DFT results

## HfSnSe$_{2}$Te$_{2}$ (P-3m1, no. 164), neutral Te antisite on the Sn site, relative to the pure elements, supercell of 24 atoms
r2SCAN+D3(BJ) results
ΔE$_{f}$: 1.4 eV

## Ga2SSe2 (I41md), neutral S-on-Se antisite, 50-atom cell, from the pure elements
r2SCAN results
ΔE$_{f}$: -0.2 eV

## Ta3Sn (P4/mmm), neutral Sn vacancy, 32-atom cell, Ta-rich
PBEsol results
ΔE$_{f}$: 3.0 eV

## In$_{3}$Al$_{3}$As$_{4}$Sb$_{2}$ (C222, no. 21), neutral vacant In site (next to 2 As and 2 Sb), relative to the pure elements, supercell of 24 atoms
PBEsol results
remark: doubtful
ΔE$_{f}$: 2.7 eV

## Ta$_{2}$RuAl$_{3}$ (P6$_{3}$/mmc, no. 194), neutral Ta antisite on the Ru site, relative to the pure elements, supercell of 36 atoms
rev-vdW-DF2 results
remark: doubtful: it includes the strain energy of another functional's geometry
ΔE$_{f}$: 2.1 eV

## Y$_{3}$Pt$_{12}$Ga (P4/mmm, no. 123), neutral vacant Pt site (site 1 of 5), relative to the pure elements, supercell of 32 atoms
PET-OMAD-S (machine-learned potential) results
ΔE$_{f}$: 1.8 eV

## Ta$_{3}$Nb$_{2}$N$_{5}$ (P-6m2, no. 187), neutral Ta antisite on the Nb site, relative to the pure elements, supercell of 40 atoms
PBEsol results
ΔE$_{f}$: 0.0 eV

## MgRuCo2C (P4/mmm), neutral Mg-on-Co antisite, 30-atom cell, from the pure elements
HSE06 results
remark: doubtful: it includes the strain energy of another functional's geometry
ΔE$_{f}$: 1.6 eV

## Nb$_{2}$MoRu (P4/mmm, no. 123), neutral vacant Nb site, relative to the pure elements, supercell of 32 atoms
HSE06 results
remark: doubtful: it includes the strain energy of another functional's geometry
ΔE$_{f}$: 4.5 eV

## Sr3PtGa3Ge2 (P31m), neutral Pt-on-Ga antisite, 27-atom cell, from the pure elements
HSE06 results
remark: doubtful: it includes the strain energy of another functional's geometry
ΔE$_{f}$: -0.3 eV

## Ag$_{7}$Al (P-1, no. 2), neutral Ag interstitial, supercell size: 24 atoms, chemical potential limit: Ag-rich
LDA results
remark: doubtful: it includes the strain energy of another functional's geometry
ΔE$_{f}$: 1.5 eV

## CsAg$_{3}$Se$_{2}$ (C2/m, no. 12), neutral vacant Se site (site 2 of 2), relative to the pure elements, supercell of 36 atoms
r2SCAN+D3(BJ)+SOC results
remark: doubtful: it includes the strain energy of another functional's geometry
ΔE$_{f}$: 2.0 eV

## In$_{8}$Se$_{7}$S (P3m1, no. 156), neutral vacant In site (site 2 of 8), relative to the pure elements, supercell of 48 atoms
r2SCAN+D3(BJ)-ATM results
remark: doubtful: it includes the strain energy of another functional's geometry
ΔE$_{f}$: 2.8 eV

## rubidium silanide (P2$_{1}$/m, no. 11), neutral vacant H site (site 2 of 2), relative to the pure elements, supercell of 30 atoms
r2SCAN results
ΔE$_{f}$: 1.1 eV

## HfZrCS (P-3m1, no. 164), neutral S antisite on the C site (next to 6 Zr), relative to the pure elements, supercell of 32 atoms
rev-vdW-DF2 results
remark: doubtful: it includes the strain energy of another functional's geometry
ΔE$_{f}$: 0.0 eV

## ZrTa2C3 (C2/c), neutral H interstitial, 36-atom cell, from the pure elements
PET-MAD-S 1.6 (machine-learned potential) results
ΔE$_{f}$: 1.4 eV

## ScGeSbTe$_{4}$ (Cm, no. 8), neutral vacant Sc site (site 2 of 2), relative to the pure elements, supercell of 42 atoms
HSE06 results
remark: doubtful: it includes the strain energy of another functional's geometry
ΔE$_{f}$: 5.1 eV

## Li$_{2}$TiN$_{2}$ (P-3m1, no. 164), neutral interstitial O atom, relative to the pure elements, supercell of 45 atoms
PBEsol results
remark: doubtful
ΔE$_{f}$: 1.2 eV

## Ba$_{2}$ScBiO$_{6}$ (R-3, no. 148), neutral vacant Ba site, relative to the pure elements, supercell of 30 atoms
optPBE-vdW results
remark: doubtful: it includes the strain energy of another functional's geometry
ΔE$_{f}$: 9.3 eV

## YNi2Ga (P63/mmc), neutral C interstitial, 32-atom cell, from the pure elements
PET-OMat-S (machine-learned potential) results
ΔE$_{f}$: 0.9 eV

## TiRh$_{2}$Al$_{8}$ (Immm, no. 71), neutral vacant Al site (next to 7 Al, 3 Rh and 1 Ti), relative to the pure elements, supercell of 33 atoms
PET-MAD-S 1.6 (machine-learned potential) results
ΔE$_{f}$: 1.8 eV

## Cd$_{4}$HfSnO$_{8}$ (P2/m, no. 10), neutral vacant Cd site (site 2 of 2), relative to the pure elements, supercell of 28 atoms
HSE06 results
remark: doubtful: it includes the strain energy of another functional's geometry
ΔE$_{f}$: 5.8 eV

## Ca$_{3}$AsClBr$_{2}$ (P4/mmm, no. 123), neutral Cl antisite on the As site, relative to the pure elements, supercell of 28 atoms
PBEsol results
ΔE$_{f}$: 0.7 eV

## Sr2TiAlO6 (Fm-3m), neutral missing titanium atom (v_Ti), vs. pure elements, 40 atoms/cell
PBEsol results
ΔE$_{f}$: 16.5 eV